single interstitial Cu atom in a-ZrSiO$_{4}$, charge q = +1, average of all cells / r²SCAN (remark: a learned potential made the glass) / Bader charge of Cu at the transition state of migration: 0.74 e / transition-state total magnetic moment for migration: 0 μB / nearest-neighbour distance of Cu at the migration saddle point: 1.94 Å / transition-state strain energy of the glass matrix for migration: 0.81 eV
L12 Ni$_{3}$Si / r2SCAN + SOC (remark: not checked against measurements) / areal ballistic conductance for transport normal to the (001) plane: 0.278 ×10¹⁵ S/m² / areal ballistic conductance for transport normal to the (110) plane: 0.312 ×10¹⁵ S/m² / areal ballistic conductance for transport normal to the (111) plane: 0.315 ×10¹⁵ S/m² / average Sharvin conductance per unit area over all plane orientations: 0.306 ×10¹⁵ S/m²
fluorosilicate glass (SiOF) with 7% F (modelled as Si36F8O68), reaction Si-F + HCl → Si-Cl + HF of one molecule with one Si-F bond, at one 1.58 Å bond picked for a low transition state, with the attacked Si bonded to F at 1.58, O at 1.60, O at 1.61 and O at 1.61 Å, and the leaving F to 1 Si / PBE0-D3(BJ) on r2SCAN+rVV10 geometries (remark: the same calculation in r2SCAN+rVV10 missed its lab check on reaction energies; the glass is a bond-switching model) / reaction energy (relative to the gas-phase molecule and pristine glass, by-product in the gas phase, negative if exothermic): 0.44 eV
diamond cubic Si (Fd$\bar{3}$m), defect pair of a hydrogen interstitial defect and a carbon interstitial defect, charge 0, spin 1/2, about C1 symmetry, nucleus: Si with 4 Si at 2.36 to 2.43 Å, 5.69 Å from the atom with the most spin / DD-PBE0 on HSE06 geometries (remark: the isotropic part lacks core polarization) / ²⁹Si Fermi contact term: -68.2 MHz / anisotropic ²⁹Si hyperfine constant b (A∥ = a + 2b): -4.56 MHz
an extra O atom in amorphous WSi2, in one cell, at the highest saddle of the easiest endless path, with nearby atoms Si 1.63, W 2.09, Si 2.14 Å away / r²SCAN (remark: a learned potential made the glass) / imaginary vibrational frequency of O in the fixed host (lowest of three modes): 226 cm⁻¹ / vibrational wavenumber of O in the frozen host (intermediate of three modes): 348 1/cm / O vibrational frequency (frozen host, highest of three modes): 799 1/cm
O6 Pb2 Ti1 Zr1 (R3m), phosphorus interstitial defect, chemical potentials referenced to the elemental phases / rev-vdW-DF2 with HSE06 band edges (remark: a lower state may be missing; not checked against measurements) / defect formation energy E^f for a mid-gap Fermi level: 1.23 eV / lowest-formation-energy charge state at midgap: 3 e
wurtzite GaN with 41.7% Gd on the cation sublattice, stress-free, Ga$_{28}$Gd$_{20}$N$_{48}$ SQS supercell, one configuration, monodomain / HSE (remark: the same calculation in r2SCAN+rVV10 missed its lab check) / piezoelectric coefficient d$_{33}$: 17.5 pm/V / piezoelectric coefficient d$_{31}$: -8.0 pm/V / piezoelectric coefficient d$_{15}$: -6.0 pm/V / effective thin-film piezoelectric constant d33,f, clamped in plane, along c: 8.37 pm/V
amorphous Si$_{2}$N$_{2}$O surface with 1.7 NH$_{2}$/nm², 3.4 OH/nm² and 3.4 NH/nm², etch step (*NH)2(*O)SiF + H2O(g) → (*NH)(*O)SiF(OH) + *NH2 (H2O breaking the Si-N back bond), reactant geometry at the Si center: r(Si-F) = 1.59 Å, r(Si-O) = 1.64 Å, r(Si-N) = 1.69, 1.71 Å, the 1.71 Å bond dissociates, in-plane cell area 1.18 nm² / HSE06-D3(BJ)//r2SCAN+rVV10 (remark: not checked against measurements; one patch of a glass that a learned potential made; one site of one small amorphous model; the surface is metastable, as it has a lower form) / adsorption energy of the pre-reaction complex (negative if exothermic): -0.54 eV
CCCCC* dissociation into CCC* and C2* on the Al/Sc-terminated Al$_{3}$Sc(111) surface / harmonic transition-state theory on r2SCAN+rVV10//rev-vdW-DF2 (remark: the same calculation in rev-vdW-DF2 missed its lab check on barriers; the surface itself rearranges) / base-10 logarithm of the forward reaction rate constant in s⁻¹ at 200 °C: -0.6 / base-10 logarithm of the forward reaction rate constant in s⁻¹ at 300 °C: 1.8 / base-10 logarithm of the forward reaction rate constant in s⁻¹ at 400 °C: 3.5 / 300 °C reverse rate constant per site at unit coverages, log10(k/s⁻¹): -0.6
Ge1 Lu1 Ni1 (Pnma), geometry optimized at the r²SCAN level, axis convention b < a < c / GGA-PBEsol / areal ballistic conductance for transport normal to the (001) plane: 0.357 ×10¹⁵ S/m² / areal ballistic conductance for transport normal to the (100) plane: 0.435 ×10¹⁵ S/m² / areal ballistic conductance for transport normal to the (010) plane: 0.606 ×10¹⁵ S/m² / areal ballistic conductance for transport normal to the (110) plane: 0.555 ×10¹⁵ S/m² / areal ballistic conductance for transport normal to the (101) plane: 0.405 ×10¹⁵ S/m² / areal ballistic conductance for transport normal to the (011) plane: 0.560 ×10¹⁵ S/m²
amorphous Si3N4 with 4.3 NH2 and 4.3 NH per nm², reaction [C5H7O2]* + HfCp2Cl2 → Cl* + [C5H7O2]Hf(C5H5)2Cl (HfCp2Cl2 = dichlorobis(cyclopentadienyl)hafnium) at a full inhibitor layer of acetylacetone (enol) (bound by Hacac + NH2* → C5H7O2* + NH3; 3.4 per nm²), less one molecule per cell,, 1.16 nm² cell / r2SCAN+rVV10 (remark: not checked against measurements; a higher saddle may lie on the way; from a constrained structure, not a true saddle; its edge-sharing tetrahedra may be unusually reactive; one patch of a glass that a learned potential made; the slab has a lower form) / E$_{TS}$ − E(separated reactants): 2.79 eV / E$_{a}$ from the adsorbed state: 3.76 eV
the reaction CHNH2* → CHNH* + H* on Ir(111) / rev-vdW-DF2 (remark: this method missed its lab check) / transition-state energy relative to the adsorbed reactant: 1.14 eV
a-MoO$_{3}$ with 4.1 OH/nm² (Mo native oxide model), HfCl4 adsorbed on a full inhibitor layer of 3-hexyne (bound by hexyne + H* → C6H11*; 2.7 per nm²), A = 1.46 nm², P = 10 Pa / transition-state theory on r2SCAN+rVV10 (remark: not checked against measurements; one patch of a glass that a learned potential made; with estimated vibrations) / common logarithm of the fraction of sites occupied by the intact molecule at equilibrium at 250 °C, disregarding reactions: -4.2
zinc-blende BP (F-43m) / HSE / P self-force constant (same in all directions): 24.1 eV/Å²
gaseous Si(O)Me2, name: dimethyloxosilicon / ωB97M-V//ωB97X-D3(BJ) (remark: not checked against measurements) / vertical IP: 9.79 eV / IE_ad: 9.38 eV / adiabatic EA: 0.25 eV / vertical detachment energy (VDE) of the anion: 1.17 eV
free-standing wurtzite (P6_3mc) GaN(10$\bar{1}$0) slab with 4 cation layers, bare surfaces / LDA on r2SCAN+rVV10 geometries (remark: not checked against measurements) / E$_{surf}$ (mean of both faces): 1.91 J m⁻² / energy referenced to the bulk hexagonal wurtzite (P63mc) crystal: 492.9 meV per cation / unsigned vacuum potential jump ΔV$_{vac}$ between opposite faces: 0.00 eV